Ag-doped Mo(111) (one substitutional Ag in the topmost layer) by rev-vdW-DF2 => Ag height above the topmost atoms of the clean surface 0.37 Å, Ag offset from the lattice site 0.37 Å, nearest Ag–Mo separation 2.76 Å, atoms-in-molecules (AIM) charge of silver -0.35 e, largest host-lattice atomic displacement u_max 0.08 Å